amorphous HfO2 with 6.7 OH per nm², reaction O-H* + Hf(NEtMe)4 → O-Hf(NEtMe)3* + HNEtMe (Hf(NEtMe)4 = tetrakis(ethylmethylamido)hafnium) at a full inhibitor layer of acetylacetone (enol) (bound by Hacac + OH* → C5H7O2* + H2O; 3.3 per nm²), less one molecule per cell,, 1.19 nm² cell; r2SCAN+rVV10 (remark: not checked against measurements; crowded by its periodic images; one patch of a glass that a learned potential made); activation barrier (from the adsorbed state): 1.56 eV
monoclinic zirconium dioxide [P21/c, No. 14], N-H pair (N(O)–H(i)), charge +1, spin 1/2, on the O site with 3 Zr at a mean 2.09 Å, about C1 symmetry, nucleus: O with 3 Zr at 2.06 to 2.16 Å, 2.64 Å from the atom with the most spin; HSE06 hybrid DFT (remark: this charge is never the stable one); net p spin on the atom (in its PAW sphere): 0.071 electrons
gaseous AlCl3, 10 Pa in 100 Pa of N2; unimolecular rate theory on ωB97M(2)//PBE0-D3(BJ) (remark: the same calculation in ωB97M-V missed its lab check on main-group rates; faster routes may be missing); log10 of an upper bound on the total one-step unimolecular decomposition rate in s⁻¹ (100 °C): -55.0; log10 of an upper bound on the total one-step unimolecular decomposition rate in s⁻¹ (200 °C): -39.3; log10 of an upper bound on the total one-step unimolecular decomposition rate in s⁻¹ (300 °C): -29.6; log10 of an upper bound on the total one-step unimolecular decomposition rate in s⁻¹ (400 °C): -23.4
SrIr2B2 [Fddd, No. 70], r2SCAN-relaxed structure, a < b < c; r2SCAN + spin-orbit coupling; ballistic conductance per area (across the (111) plane): 0.176 ×10¹⁵ S/m²
silicon, C-N pair (C(Si)–N(Si)), lowest formation energy configuration for each q; HSE06 hybrid DFT; change in formation energy at a hydrostatic volume change of -1.5% (charge 0): -334 meV; change in formation energy at a hydrostatic volume change of +1.5% (charge 0): 318 meV; change in formation energy at -2% biaxial strain in the (001) plane in the most favourable orientation (charge 0): -590 meV; change in formation energy at +2% biaxial strain in the (001) plane in the most favourable orientation (charge 0): 508 meV; change in formation energy at -1% strain under uniaxial stress along [110] in the most favourable orientation (charge 0): -228 meV; change in formation energy at +1% strain under uniaxial stress along [110] in the most favourable orientation (charge 0): 24 meV
SiOCH, modeled as methylated amorphous SiO2 with 2.8 Si-CH3 and 1.4 OH per nm², reaction Mo(PhEt)2 → Mo(PhEt)* + PhEt (Mo(PhEt)2 = bis(ethylbenzene)molybdenum), A = 1.45 nm² per cell; HSE06-D3(BJ)//r2SCAN+rVV10 (remark: not checked against measurements; one patch of a glass that a learned potential made; the slab may have a lower form); reaction energy (from the separated reactants to the adsorbed products): 1.33 eV; reaction energy (from the separated reactants to the separated products): 2.13 eV; desorption energy of the gaseous product: 0.80 eV
niobium metal [Im-3m, No. 229], sheared along [1-11] on (110), cell otherwise free to relax; RPBE (remark: not checked against measurements); engineering shear strain at the peak stress: 21 %
amorphous In-Ga-Zn oxide (In:Ga:Zn = 2:1:1), In atom (bonded to 5 O; 3.32 Å from the defect) at an O vacancy (charge +2; the missing O was bonded to 1 In and 2 Ga; nearest metals In at 2.1 Å, Ga at 2.6 Å, Ga at 2.7 Å, Zn at 3.2 Å and In at 3.3 Å); LAK on r2SCAN geometries (remark: such values missed their lab check, which had only other elements; a learned potential made the glass); quadrupole coupling C_Q of ¹¹⁵In: 206 MHz
WHF4⁻(g) → WHF3⁻(g) + F(g); ωB97M-V//ωB97X-D3(BJ) (remark: not checked against measurements; a ground state's spin is unsure); dissociation energy at 0 K: 5.77 eV
indium(III) phosphide, Be incorporated on the In sublattice (Be(In)), q = -1, defect density 1×10²⁰ cm⁻³, without phonon-carrier scattering; PBEsol (partly with r2SCAN force constants) + T-matrix and Boltzmann transport (remark: the same calculation in r2SCAN missed its lab check on dopants that give free carriers); mean phonon-defect scattering rate from the mass change alone (0.5 THz): 0.047 ns⁻¹; mean phonon-defect scattering rate from the mass change alone (1 THz): 0.84 ns⁻¹; mean phonon-defect scattering rate from the mass change alone (1.5 THz): 5.6 ns⁻¹; mean phonon-defect scattering rate from the mass change alone (2 THz): 27 ns⁻¹; mean phonon-defect scattering rate from the mass change alone (3 THz): 230 ns⁻¹
clean p(2×2)-reconstructed Ge(100) surface with asymmetric (buckled) dimers after uptake of 3.1 Br atoms/nm², reaction Br(g) → Br(surface), surface area of 1.28 nm² per cell; r2SCAN+rVV10 (remark: this method missed its lab check on metals); mean reaction energy (from zero up to this coverage): -3.18 eV
Al2La [Fd-3m], interstitial C; LAK + defect scattering theory (remark: not checked against measurements); residual resistivity in the dilute limit: 34.1 μΩ cm per at.%
layered hexagonal AlN doped with 33.3 cat% Lu, held flat, pinned to the wurtzite polymorph's (0001) surface mesh, biaxial in-plane strain of -3%, cation disorder from a single Al32Lu16N48 SQS; DFT-LDA (remark: not checked against measurements); lattice constant a: 3.192 Å; lattice constant c: 4.805 Å
gallium(III) phosphide, Cl incorporated on the P sublattice (Cl(P)), lowest formation energy configuration for each q; DD-r2SCAN (remark: not checked against measurements); relaxation volume (charge 0): 4.9 Å³; slope of the formation energy with tensile biaxial strain in the (001) plane (charge 0, minimum over orientations): -107 meV/%; slope of the formation energy with tensile biaxial strain in the (001) plane (charge 0, maximum over orientations): 119 meV/%; slope of the formation energy with tensile strain under uniaxial stress along [110] (charge 0, minimum over orientations): -53 meV/%; slope of the formation energy with tensile strain under uniaxial stress along [110] (charge 0, maximum over orientations): 128 meV/%
beta-Ga2O3 [C2/m], Zn on Ga's site, tetrahedral Ga site, charge -1, no free-carrier scattering, 1e20 defects/cm³; HSE06 (partly with r2SCAN force constants) + T-matrix and Boltzmann transport (remark: the same calculation in r2SCAN missed its lab check on dopants that give free carriers; the longest shear waves are probably too slow); mean phonon-defect scattering rate from the mass change alone (1 THz): 0.00030 ns⁻¹
gas-phase reaction SiMe3(Me-amd) → SiMe2(Me-amd) + Me, Me-amd: N,N'-dimethylacetamidinato; a collision-limit estimate on ωB97M-V//PBE0-D3(BJ) (remark: not checked against measurements); log10 of an upper bound on the high-pressure rate constant in s⁻¹ (200 °C): -20.6; log10 of an upper bound on the high-pressure rate constant in s⁻¹ (300 °C): -13.7; log10 of an upper bound on the high-pressure rate constant in s⁻¹ (400 °C): -8.9
loss of F⁻ from BFCl2 on gas-phase electron attachment to leave neutral BCl2; r2SCAN-D4//ωB97X-D3(BJ) (remark: not checked against measurements); thermochemical threshold energy at 0 K: 3.63 eV
Cl adatom on clean α-Al2O3(0001), coverage of 0.73 nm⁻²; r2SCAN+rVV10 (remark: the gap nearly closes, so it's sensitive to the cell and method); deformation energy of the surface: 1.40 eV; interaction energy of the deformed adsorbate and surface: -3.30 eV; nonlocal dispersion term of the adsorption energy: -0.09 eV; zero-point energy change on adsorption: 0.03 eV; highest harmonic wavenumber of the adsorbate: 545 cm-1
vacancy-compensated Mg-doped Pca2₁ Hf0.5Zr0.5O2, Mg on 3.12% of cation sites and vacancies on 1.56% of O sites, coherent with the (111) plane of the polar phase at -2% biaxial strain, in its own most stable orientation, one SQS supercell (Zr16Hf15MgO63); GGA-PBEsol (remark: not checked against measurements); shortest edge of the pseudocubic cell: 5.008 Å; middle edge of the pseudocubic cell: 5.036 Å; longest edge of the pseudocubic cell: 5.189 Å
electron-impact ion-pair formation from gas-phase Nb(O)H2 giving rearranged NbH2⁺ and O⁻; PBE0-D3(BJ)//ωB97X-D3(BJ) (remark: not checked against measurements); thermochemical threshold energy at 0 K: 13.24 eV
disordered RuO2 layer on Ru(0001), with 3.8 OH per nm² (a model of ruthenium's native oxide), bis(ethylcyclopentadienyl)ruthenium adsorbed on a full inhibitor layer of (dimethylamino)trimethylsilane (bound by SiMe3(NMe2) + H* → SiC3H9* + C2H7N; 2.5 per nm²), less one molecule per cell,, 1.57 nm² cell; r2SCAN+rVV10 (remark: not checked against measurements; one patch of a glass that a learned potential made); molecular adsorption energy (negative if bound): -0.90 eV
the reaction AlH(CH3O)* → Al(CH3O)* + H* on Al-terminated Al3Ta(110); harmonic transition-state theory on RPBE//rev-vdW-DF2 (remark: the saddle is mainly another motion than the bond's breaking); log10 of the forward rate constant in s⁻¹ (200 °C): 3.7; log10 of the forward rate constant in s⁻¹ (300 °C): 5.2; log10 of the forward rate constant in s⁻¹ (400 °C): 6.3; log10 of the backward rate constant in s⁻¹ (300 °C, per site at unit coverages): 12.9
InGaZnO4 (amorphous, quench rate = 270 K/ps), O atom (neighbours Zn at 1.99 Å (which has 4 O), In at 2.13 Å (5 O), In at 2.29 Å (5 O), In at 2.37 Å (6 O)), quenched structure 3, no defects, broadening of 1 eV, energy axis shifted so the ZnO peak matches experiment; r2SCAN with half a core hole (remark: not checked against measurements; a learned potential made the glass); peak cross-section of the O K-edge absorption (1st of 4 peaks): 0.91 Mb; peak cross-section of the O K-edge absorption (2nd of 4 peaks): 1.01 Mb; peak cross-section of the O K-edge absorption (3rd of 4 peaks): 1.24 Mb; peak cross-section of the O K-edge absorption (4th of 4 peaks): 0.38 Mb
perovskite cell of 4 SrTiO3 units with 3 of its strontium atoms replaced by barium, lowest arrangement found, (001) film clamped to the lattice of SrRuO3, space group P4mm, pseudocubic axes a ≤ b; GGA-PBEsol (remark: not checked against measurements; for one orientation of the dopants); lattice constant a: 3.900 Å; lattice constant b: 3.900 Å; lattice constant c: 4.061 Å; volume per formula unit: 61.76 Å³; mean bond angle at the anions that join octahedra: 173.8 degrees
wurtzite AlN doped with 33.3% Sc on the cation sites, (0001) film, biaxial strain ε = -3%, one Al32Sc16N48 quasirandom cell, lowest-lying unconstrained +P to −P path found, 48 f.u.; HSE06 on r2SCAN+rVV10 geometries (remark: not checked against measurements); switching barrier: 61.2 meV per formula unit
gas-phase reaction [InCl2Br]2 → 2 InCl2Br; ωB97M-V//PBE0-D3(BJ); dissociation enthalpy at 298 K: 123.5 kJ/mol; Gibbs energy of reaction at 298 K and 1 bar: 69 kJ/mol; Gibbs energy of reaction at 500 K and 1 bar: 29 kJ/mol; Gibbs energy of reaction at 700 K and 1 bar: -11 kJ/mol
MnP-type nickel monosilicide [Pnma, No. 62], structure optimized with r2SCAN, axes chosen so that c > a > b; HSE06 + Boltzmann transport with a constant mean free path (remark: the same calculation in r2SCAN missed its lab check); ordinary weak-field Hall coefficient at 295 K (negative if electron-like) (field along a): 0.689 ×10⁻¹⁰ m³/C; ordinary weak-field Hall coefficient at 295 K (negative if electron-like) (field along b): -3.81 ×10⁻¹⁰ m³/C; ordinary weak-field Hall coefficient at 295 K (negative if electron-like) (field along c): 0.328 ×10⁻¹⁰ m³/C; ordinary weak-field Hall coefficient at 295 K (negative if electron-like) (averaged over directions): -0.931 ×10⁻¹⁰ m³/C
gas-phase dissociation HNO3⁻ (much stretched) → NO3⁻ + H, parent molecule: nitric acid; ωB97M-V//ωB97X-D3(BJ) (remark: not checked against measurements); dissociation energy at 0 K: 1.19 eV
Cu3Sn [P63/mmc, No. 194], J ⟂ [0001] within the (10-10) surface plane, single crystal, Fuchs-Sondheimer-type diffuse surfaces with p = 0; r2SCAN + a Boltzmann size-effect model (remark: not checked against measurements; its bulk resistivity comes from a calculation that missed its lab check); square-wire resistivity at 295 K (5 nm wide): 23.0 μΩ cm; square-wire resistivity at 295 K (10 nm wide): 15.6 μΩ cm; square-wire resistivity at 295 K (20 nm wide): 11.6 μΩ cm
monoclinic (P21/c) ZrO2 with Ge on 6.25% of the cation sites and uncompensated vacancies on 1.56% of the O sites, stress-free, one quasi-random Zr30Ge2O63 cell; HSE06 on r2SCAN+rVV10 geometries (remark: not checked against measurements); highest filled level relative to the polar Pca21 phase's (aligned at the anions): 0.14 eV; lowest empty level relative to the polar Pca21 phase's (aligned at the anions): 0.00 eV
adsorbed molybdenum cluster of 2 atoms on clean TiC(100), lowest-lying isomer found, unreacted with the support; r2SCAN+rVV10 (remark: this method missed its lab check); binding energy per atom against isolated adatoms (positive if bound): 0.38 eV; energy to detach one atom as an isolated adatom: 0.76 eV; energy per atom relative to the bulk metal: 2.31 eV; binding energy per atom against free atoms (positive if bound): 3.68 eV
Cu2O(100) with 5.6 bridging OH per nm² (a model of copper's native oxide), reaction O-[C6H11]* + Hf(NMe2)4 → O-Hf(NMe2)3* + [C6H11]NMe2 (Hf(NMe2)4 = tetrakis(dimethylamido)hafnium) at a full inhibitor layer of 3-hexyne (bound by hexyne + H* → C6H11*; 2.8 per nm²), less one molecule per cell,, 1.43 nm² cell; optB88-vdW//r2SCAN+rVV10 (remark: not checked against measurements; an unconfirmed saddle); transition-state energy (relative to the separated reactants): 0.63 eV; activation barrier (from the adsorbed state): 1.70 eV